Simulation summary

compound & space group & theory & remark & maximum polar-mode LO frequency ωLO [cm⁻¹] \\
\hline
rhombohedral TlGdSe2 & R-3m & r2SCAN+rVV10 and PBEsol & - & 191 \\
tetragonal Be2GeSiAs4 & I-4 & r2SCAN meta-GGA & - & 552 \\
spinel Lu2MgSe4 & - & r2SCAN and r2SCAN+rVV10 & - & 295 \\
layered perovskite Sr2Nb2O7 & Cmc2_1 & r2SCAN meta-GGA & - & 867 \\
orthorhombic Rb2Be2Si2O7 & Pnn2 & r2SCAN meta-GGA & - & 1195 \\
triclinic BaTi8O16 & P-1 & r2SCAN+U and HSE06 & - & 812 \\
Pb2Cu(OH)4Cl2 & P4mm & r2SCAN+rVV10 and HSE06 & - & 3652 \\
orthorhombic K2NaAlAs2 & Ibam & r2SCAN and r2SCAN+rVV10 & - & 335 \\
monoclinic SrHfF6 & P2_1/c & r2SCAN meta-GGA & - & 609 \\
monoclinic Ag2ZnMnO4 & P2/m & r2SCAN+U and HSE06 & - & 679 \\
monoclinic Fe(NH3)2C2O4 & C2/c & r2SCAN+U+rVV10 and HSE06 & - & 3493 \\
tetragonal Sr4SnSe5 & I4 & r2SCAN and r2SCAN+rVV10 & - & 201 \\
monoclinic CaAuO2 & C2/m & r2SCAN meta-GGA & - & 651 \\
trigonal Sr3MnTi2O9 & P-3m1 & r2SCAN+U and HSE06 & - & 836 \\
alpha-CaCr2O4 & - & r2SCAN+U and HSE06 & - & 717 \\
orthorhombic CsOsO3N & Pnma & r2SCAN meta-GGA & has imaginary modes & 1091 \\
monoclinic PdGeSeS2 & C2/m & r2SCAN and r2SCAN+rVV10 & - & 416 \\
InGaN2 & Pmc21 & r2SCAN meta-GGA & - & 683 \\
orthorhombic YMgO(BO3) & Pnma & r2SCAN meta-GGA & - & 1376 \\
triclinic Sc2SiO4(CO3) & P-1 & r2SCAN meta-GGA & - & 1571 \\
orthorhombic Cs2Pt3S4 & Fmmm & r2SCAN and r2SCAN+rVV10 & - & 316 \\
hexagonal Ba3Pt2ZrO9 & P6_3/mmc & r2SCAN meta-GGA & - & 763 \\
monoclinic LaCo3O6 & C2/m & r2SCAN+U & - & 700 \\
trigonal Cs2ZrF6 & P-3m1 & r2SCAN meta-GGA & - & 567 \\